[r²SCAN] AlH₃ (R3̄c, No. 167), (0001) biaxial strain, ε_∥ = -2.4%, ε_⊥ = 0 (remark: without LO-TO splitting): top zone-centre optical mode = 2080 cm^-1